First-principles data

compound; system; method; remark; segregation energy of the most favorable segregation site, with respect to an interstitial site in bulk TiN (negative for binding) [eV]
interstitial Al at the Σ5 (310)[001] symmetric tilt grain boundary in rock-salt TiN; Γ = 1/0.57 atoms/nm²; DFT (PBEsol); not checked against measurements; -6.70